{"compound": "In₃Al₂GaSe₆", "space_group": "Cm, monoclinic", "method": "LDA", "remark": "doubtful: it includes the strain energy of another functional's geometry", "formation energy [eV per atom]": -0.52}
{"compound": "MgCd₄S₄Te", "space_group": "I4̄m2, tetragonal", "method": "PET-OMat-S+D3(BJ) (machine-learned potential)", "softest optical mode frequency at q = 0 (negative if unstable) [cm^-1]": 25.70}
{"compound": "Al₅InN₆", "space_group": "P2/m, monoclinic", "system": "neutral N vacancy (site 3 of 4), supercell size: 24 atoms, reference: pure elements", "method": "PBEsol", "defect formation energy [eV]": 4.17}
{"compound": "MoCoNiCu", "space_group": "I-4m2", "system": "(100) surface, 5.4 Å film", "method": "AM05", "work function φ [eV]": 4.26}
{"compound": "Ru3Pt", "space_group": "Imm2", "system": "(100) surface, 5.4 Å film", "method": "PBE", "work function φ [eV]": 4.77}
{"compound": "TaNbN2", "space_group": "Imm2", "system": "(100) surface, 4.4 Å film", "method": "PBEsol", "surface energy per unit area [J/m^2]": 3.35}
{"compound": "(010) PtNiGeSi surface", "space_group": "P2₁/m, monoclinic", "system": "film 3.5 angstroms in thickness", "method": "PBEsol", "remark": "doubtful", "density of states within about 0.2 eV of the Fermi energy [states/eV per atom]": 0.361}
{"compound": "HfTiS₂Se₂", "space_group": "Cm, monoclinic", "system": "2D form, 2 layers thick", "method": "r2SCAN+rVV10", "theoretical direct band gap [eV]": 0.388}
{"compound": "NbWMo", "space_group": "Fmm2", "system": "(010) surface, 11.3 Å film", "method": "PBE", "work function φ [eV]": 4.74}
{"compound": "(010) Ga₅As₄Sb surface", "space_group": "Cm, monoclinic", "system": "film 6.1 angstroms in thickness", "method": "HSE06@PBE", "theoretical Eg [eV]": 0.70}
{"compound": "TaNb₃S₄Se₄", "space_group": "P3m1, trigonal", "method": "r2SCAN+D3(BJ)", "remark": "doubtful", "density of states within about 0.4 eV of the Fermi energy [states/eV per atom]": 0.661}
{"compound": "Cu3Sn", "space_group": "P63/mmc", "system": "In substituting for Sn, 1 in 6", "method": "PBE", "density of states within about 0.4 eV of the Fermi energy [states/eV per atom]": 0.280}
{"compound": "Zn₂Cd₂SSeTe₂", "space_group": "Pmm2, orthorhombic", "method": "PBE", "average distance from Zn to its 4 nearest neighbors [Å]": 2.575}
{"compound": "Nb₂C", "space_group": "P3̄m1, trigonal", "system": "B replacing C, biaxial ε∥ = -1% on (0001), doping level 1/9", "method": "PBEsol", "length of lattice vector a [Å]": 3.079, "lattice constant c [Å]": 4.986, "mean dopant–neighbour distance over the 6 closest atoms [Å]": 2.208, "change in cell volume per atom [%]": 0.220}
{"compound": "HfSSe", "space_group": "P3m1", "system": "sheet, 2 layers", "method": "rSCAN", "remark": "doubtful", "electron affinity χ [eV]": 5.08}
{"compound": "(110) tetragonal WB surface", "system": "film 5.5 angstroms in thickness", "method": "LDA", "work function φ [eV]": 5.05}